DFT results

Q: What does PBEsol give for the (001) surface of rock-salt ZrN [Fm-3m] (13.8 Å film) (remark: doubtful: it includes the strain energy of another functional's geometry)?
A: The surface energy is 1.61 J/m².

Task: estimate the PBEsol result for the GeN<sub>4</sub>Si<sub>2</sub> (010) surface [P2<sub>1</sub>/m] (7.4 Å thick layer).
Answer: surface energy 2.62 J/m²

Task: estimate the r2SCAN result for the α-AlHO<sub>2</sub> (010) surface (4.3 Å thick layer) (remark: doubtful: it includes the strain energy of another functional's geometry).
Answer: surface energy 1.82 J/m²
Experiment gives AlHO2 (boehmite, Cmcm) a mean surface energy of 0.5 J/m² (surface enthalpy).

Task: estimate the PBE result for the (100) surface of WP2 [C2/m] (11.2 Å film).
Answer: surface energy 1.51 J/m²

Task: estimate the WC result for the (11-20) facet of HfSe (hafnium selenide) [P-6m2] (8.7 Å thick layer) (remark: doubtful: it includes the strain energy of another functional's geometry).
Answer: surface energy 1.65 J/m²

Q: What does PET-OMat-S (machine-learned potential) give for the (110) surface of ZnCl2 [I-42d] (5.8 Å film)?
A: The surface energy is 0.15 J/m².

Q: What does PBE give for the rocksalt SrTe (110) surface [Fm-3m] (11.9 Å thick layer) (remark: doubtful: it includes the strain energy of another functional's geometry)?
A: The surface energy is 0.58 J/m².

Q: What does WC give for the rhombohedral Bi (0001) surface (11.6 Å thick layer) (remark: doubtful: it includes the strain energy of another functional's geometry)?
A: The surface energy is 0.32 J/m².
In the lab, Bi (phase not stated) shows a mean surface energy of 0.55 J/m² (523 K).